DFT results

Crystal & Symmetry & Case & Functional & Remark & Result & expt. \\
\hline
zinc metasilicate ilmenite & - & As replacing Si, 1 out of 8 & PBEsol & - & total magnetic moment per cell 0.924 μB; maximum spin magnetic moment on a single atom 0.224 μB & - \\
hexagonal LaNi2Al3 & P6/mmm & neutral vacant Ni site, supercell size: 54 atoms & HSE06 & - & DOS near EF (about ±0.4 eV) 0.479 states/eV per atom & - \\
tetragonal Ag2ZnAsS4 & I-4 & neutral vacant Zn site, supercell size: 32 atoms & r2SCAN+D3(BJ)-ATM & - & DOS near EF (about ±0.4 eV) 0.281 states/eV per atom & - \\
ZrCoSi3 & Cmmm & - & MGGAC & - & DOS near EF (about ±0.2 eV) 0.291 states/eV per atom & - \\
Sc2S3 (scandium(III) sulfide) & - & Bi replacing S (3-fold site) in a sheet, 1 out of 21 & HSE06 & doubtful: it includes the strain energy of another functional's geometry & ΔE_sub 3.90 eV & - \\
tetragonal Li2AgPSe4 & I-42m & - & PET-OMAD-S (machine-learned potential) & - & K0 35 GPa & - \\
monoclinic InAlTe3(010) & Cc & film 6.4 angstroms in thickness & N12-SX & - & theoretical energy gap 1.73 eV & - \\
trigonal HfPt3Se6Te2 & P3m1 & Bi replacing Se (site 2 of 6), 1 out of 18 & HSE06+D3(BJ) & - & DOS near EF (about ±0.4 eV) 0.200 states/eV per atom & - \\
trigonal SiGe & P3m1 & S replacing Ge (site 1 of 3), 1 out of 12 & PET-OMAD-S (machine-learned potential) & - & ΔE_sub 1.04 eV & - \\
trigonal PdTl2F6 & P-3m1 & - & r2SCAN+SOC & doubtful & effective mass of electrons 3.44 m_e & - \\
rhombohedral Ca2NH (calcium nitride hydride) & R-3m & neutral vacant Ca site, supercell size: 28 atoms & HSE06 & - & theoretical largest eigenvalue gap in the neighborhood of the Fermi level 1.547 eV; theoretical HOMO-LUMO gap 1.040 eV; total magnetic moment per cell 2 μB; maximum spin magnetic moment on a single atom 0.589 μB & - \\
trigonal Ge11Si5 & P3m1 & - & HSE06 & - & theoretical largest eigenvalue gap in the neighborhood of the Fermi level 0.684 eV; theoretical HOMO-LUMO gap 0.684 eV & - \\
orthorhombic CaCo2Ga3 & Cmcm & Cd replacing Ga (9-fold site), 1 out of 12 & PBEsol & - & DOS near EF (about ±0.4 eV) 0.729 states/eV per atom & - \\
tetragonal Ru4Ir4Co(110) & I4/mmm & film 11.3 angstroms in thickness & PET-OMat-S (machine-learned potential) & - & E_surf 3.14 J/m² & - \\
monoclinic Li4ZrTiO6 & C2 & - & HSE06 & doubtful: it includes the strain energy of another functional's geometry & energy relative to the composition-weighted average of Li2TiO3 and Li2ZrO3 in their C2/c forms 5.863 meV/atom & - \\
rhombohedral W5Mo3(10-10) & R32 & film 6.1 angstroms in thickness & r2SCAN & - & DOS near EF (about ±0.2 eV) 0.908 states/eV per atom & - \\
orthorhombic CaAuIn(100) & Pnma & film 7.3 angstroms in thickness & r2SCAN+D4 & - & E_surf 1.00 J/m² & - \\
cubic TiFe2Ga & Fm-3m & neutral Ga on the Ti site, 32-site supercell, all Δμ = 0 relative to the elemental phases & BEEF-vdW & doubtful: it includes the strain energy of another functional's geometry & E_f 0.99 eV & - \\
Zr4FeCu3 & P4/mmm & (110) surface, 11.3 Å film & HSE03 & - & magnetic moment per atom 0.25 μ_B/atom & - \\
CsInBr3 & P-1 & - & PBEsol & without LO-TO splitting & highest phonon wavenumber at q = 0 (without LO–TO splitting) 224 1/cm & - \\
La2Pt4PdGa3 & C222 & - & r2SCAN & - & lattice parameter a 5.852 Å; lattice parameter b 5.862 Å; cell length c 11.32 Å & - \\
half-Heusler ThRhSb & - & - & r2SCAN & - & lattice parameter a 6.703 Å & a = 6.663 Å (MgAgAs type) \\
Rh7Ga & Fm-3m & In substituting for Ga, 1 in 4 & r2SCAN & - & DOS near EF (about ±0.4 eV) 0.994 states/eV per atom & - \\
orthorhombic InAl4AsP4 & Imm2 & - & HSE06 & - & theoretical energy gap 1.73 eV & - \\
MgY2Ga2 & P4/mbm & neutral Y-on-Ga antisite, 30-atom cell, from the pure elements & PBEsol & - & E_f 2.36 eV & - \\
ZrCuGeAs & P4/nmm & (100) surface, 5.5 Å film & HSE06 & - & theoretical energy gap 0.00 eV & - \\
monoclinic NbMoAs4 & P2/m & - & PBEsol & - & DOS near EF (about ±0.4 eV) 0.362 states/eV per atom & - \\
cubic ZnInSn(110) & F-43m & film 18.6 angstroms in thickness & r2SCAN & - & E_surf 0.47 J/m² & - \\
A15 V3Ge & Pm-3n & Si substituting for V, 1 in 24 & HSE06 & - & ΔE_sub -0.27 eV & - \\
rhombohedral V2CAs2 & R-3m & sheet, number of layers: 1 & r2SCAN+D3(BJ) & - & DOS near EF (about ±0.2 eV) 0.641 states/eV per atom & - \\
orthorhombic Rb2RhCo2S4 & Fmmm & Ir replacing Co, 1 out of 8 & evGW0@r2SCAN & - & theoretical largest eigenvalue gap in the neighborhood of the Fermi level 0.787 eV; theoretical HOMO-LUMO gap 0.787 eV & - \\
trigonal Ba3CaIr2O9 & P-3m1 & neutral vacant O site (next to 1 Ir), 30-site supercell, all Δμ = 0 relative to the elemental phases & PBEsol & doubtful & E_f 3.20 eV & - \\